First-principles data

According to r²SCAN, AlIrZr [Pnma] has an electric field gradient V_zz at Ir of 27.9 ×10²¹ V/m² and a (V_xx − V_yy)/V_zz at the Ir site of 0.78.

According to r2SCAN with spin–orbit coupling, Cu6PdMn [P-6m2] has a manganese orbital moment m_orb for S ∥ c of 0.009 μB and an orbital moment per Mn atom (M ∥ a) of 0.010 μB.

According to r²SCAN, YP3O9 [C2221] has an Y root mean square displacement (1D RMSD) at 0 K of 0.036 Å, a P root mean square displacement (1D RMSD) at 0 K of 0.041 Å and an O root mean square displacement (1D RMSD) at 0 K of 0.062 Å.

According to r2SCAN with spin–orbit coupling, Ir5Cr3 [Amm2] has a MAE per unit volume of 0.82 MJ/m³ and a magneto-crystalline anisotropy energy E_MCA of 0.19 meV per magnetic atom.

At the r2SCAN with spin–orbit coupling level, AlTi3C2 MAX phase (remark: The undoped crystal's own electrons and holes change the coefficient by 10 μV/K or more up to 10²¹ per cm³ at 300 K, up to 10²¹ at 600 K and up to 10²¹ at 900 K, and the second set's often at heavier doping and lower temperature too. Those values hang on the overlap, and on giving electrons and holes the same relaxation time. r2SCAN can close a real gap. HSE06 gives these bands no gap) shows an intrinsic Seebeck coefficient along the c axis at 300 K of -8 μV/K, an intrinsic Seebeck coefficient along the c axis at 600 K of -12 μV/K and an intrinsic Seebeck coefficient along the c axis at 900 K of -17 μV/K.

According to r²SCAN, Co2SbTe3 [Pm] has a Curie temp. of 268 K, a spin wave stiffness D of 2000 meV Å² and an exchange stiffness constant A_ex of 6.3 pJ/m.

At the r2SCAN with HSE06 band edges level, interstitial Ba in BaPd(PO4)2 [C2/m] (in equilibrium with the phases into which the crystal would decompose) (remark: further charges may be stable) shows an E_f(q = +2, E_F = E_VBM) of 0.56 eV.

According to r2SCAN with spin–orbit coupling, Co7Sc3B2 [R-3m] has a MAE per unit volume of -0.51 MJ/m³ and a magneto-crystalline anisotropy energy E_MCA of -0.065 meV per magnetic atom.

At the r²SCAN level, the 193Ir Mössbauer effect in IrSrSbO6 [P-31c] shows an Ir Mössbauer ΔE_Q of -4.77 mm/s, an electric field gradient V_zz at Ir of -30.9 ×10²¹ V/m² and a (V_xx − V_yy)/V_zz at the Ir site of 0.00.

At the r²SCAN level, AuCoLa2C [P4/mmm] shows an electric field gradient V_zz at Au of -1.11 ×10²¹ V/m², a (V_xx − V_yy)/V_zz at the Au site of 0.00, an Au NQCC (absolute value) of 14.7 MHz and a highest zero-field quadrupole resonance frequency of the Au nuclei of 7.33 MHz.

According to r²SCAN, the 193Ir Mössbauer effect in Ir3ScB [Pm-3m] has an Ir Mössbauer ΔE_Q of -1.68 mm/s, an electric field gradient V_zz at Ir of -10.9 ×10²¹ V/m² and a (V_xx − V_yy)/V_zz at the Ir site of 0.00.

At the r2SCAN with spin–orbit coupling level, AlPd8Mn2 [C2/m] shows a Mn orbital magnetic moment (spin quantization axis along b) of 0.017 μB and an orbital moment of Mn with magnetisation in the [0.17 0 1] direction of 0.015 μB.

According to HSE06, TiF [R-3m] has a maximum magnitude of the atomic-sphere moment μ(Ti) of 0.61 μB.

At the r²SCAN level, BaZrGe2O7 [C2] shows an rms displacement u_rms of Ge along [100] at T = 298 K of 0.065 Å, a root mean square displacement (RMSD) of Ge along the crystallographic b axis at 298 K of 0.071 Å, a square root of the c-axis mean-square displacement (MSD) of Ge at 298 K of 0.064 Å, an rms displacement u_rms of O along [100] at T = 298 K of 0.096 Å, a root mean square displacement (RMSD) of O along the crystallographic b axis at 298 K of 0.093 Å and a square root of the c-axis mean-square displacement (MSD) of O at 298 K of 0.096 Å.

At the r²SCAN level, Ag2PtNi [P4mm] shows an electric field gradient V_zz at Pt of 4.06 ×10²¹ V/m² and a (V_xx − V_yy)/V_zz at the Pt site of 0.00.

According to r²SCAN, ZnAuY [Pnma] has an electric field gradient V_zz at Au of 31.2 ×10²¹ V/m², a (V_xx − V_yy)/V_zz at the Au site of 0.24, an Au NQCC (absolute value) of 412 MHz and a highest zero-field quadrupole resonance frequency of the Au nuclei of 208 MHz.

According to r2SCAN+rVV10, the 197Au Mössbauer effect in AuBa2TeSe5 [Cmc21] has an Au Mössbauer ΔE_Q of 2.67 mm/s, an electric field gradient V_zz at Au of 24.1 ×10²¹ V/m² and a (V_xx − V_yy)/V_zz at the Au site of 0.52.

According to r²SCAN, the 193Ir Mössbauer effect in Ga3Ir2Ba [Cmcm] has an Ir Mössbauer ΔE_Q of -3.50 mm/s, an electric field gradient V_zz at Ir of -22.6 ×10²¹ V/m² and a (V_xx − V_yy)/V_zz at the Ir site of 0.12.

At the r2SCAN with HSE06 band edges level, the YCu2/InGaP2(001) contact (remark: this method failed its lab check) shows an n-type SBH of 0.32 eV and a p-type SBH of 1.41 eV.

At the HSE06 with spin–orbit coupling level, holes in Zr2N2Se [P63/mmc] shows a Seebeck coefficient at 300 K and a carrier concentration of 1e+18 cm⁻³ of 456 μV/K, a Seebeck coefficient at 300 K and a carrier concentration of 1e+19 cm⁻³ of 265 μV/K, a Seebeck coefficient at 300 K and a carrier concentration of 1e+20 cm⁻³ of 107 μV/K and a Seebeck coefficient at 300 K and a carrier concentration of 1e+21 cm⁻³ of 39 μV/K.

According to r2SCAN+rVV10, Al(111) in contact with berlinite-structured AlPO4(10−12) has an equilibrium interface separation d_eq of 2.20 Å.

At the r2SCAN+rVV10 shifted to the HSE06 gap level, BiZnRb2H [P21/m] shows a direct absorption coefficient at 589 nm of 8.1 per μm.

At the HSE06 level, YbBa2SbO6 [Fm-3m] shows a calculated band gap of 4.7 eV.

According to r2SCAN with HSE06 band edges, an O_F center in YSeO3F [P21/m] has a no. of unpaired e⁻ (charge +1) of 0.00, a no. of unpaired e⁻ (charge 0) of 1 and a no. of unpaired e⁻ (charge -1) of 0.00.

According to r²SCAN, Ir4LaSr [F-43m] has a 44 component of the elastic stiffness tensor in Voigt notation of 46.0 GPa.

According to r²SCAN, AgPt2Sr4 [R-3m] has an electric field gradient V_zz at Pt of -1.14 ×10²¹ V/m² and a (V_xx − V_yy)/V_zz at the Pt site of 0.00.

At the HSE06 with spin–orbit coupling level, holes in YInF6 [Fm-3m] shows a Seebeck coefficient at 600 K and a carrier concentration of 1e+18 cm⁻³ of 885 μV/K, a Seebeck coefficient at 600 K and a carrier concentration of 1e+19 cm⁻³ of 686 μV/K, a Seebeck coefficient at 600 K and a carrier concentration of 1e+20 cm⁻³ of 488 μV/K and a Seebeck coefficient at 600 K and a carrier concentration of 1e+21 cm⁻³ of 290 μV/K.

According to r²SCAN, HgLiCsF4 [P21/m] has an electric field gradient V_zz at Hg of 13.7 ×10²¹ V/m², a (V_xx − V_yy)/V_zz at the Hg site of 0.84, a Hg NQCC (absolute value) of 128 MHz and a highest zero-field quadrupole resonance frequency of the Hg nuclei of 71.4 MHz.

At the r2SCAN+rVV10 level, Y2LaSb [Cmcm] shows an average net Bader charge per La atom of 0.70 e, an average net Bader charge per Y atom of 0.76 e and an average net Bader charge per Sb atom of -2.22 e.

At the r2SCAN with spin–orbit coupling level, RhMnNbTi [P4mm] shows an orbital moment per Mn atom (M ∥ a) of 0.009 μB.

At the r2SCAN with spin–orbit coupling level, Pt4Pd3V [C2/m] shows a MAE per unit volume of 0.19 MJ/m³ and a magneto-crystalline anisotropy energy E_MCA of 0.14 meV per magnetic atom.

At the r2SCAN with HSE06 band edges level, a Nb_Sn center in cassiterite (SnO2) (remark: further charges may be stable) shows a (+/0) charge transition level below the CBM of 0.04 eV.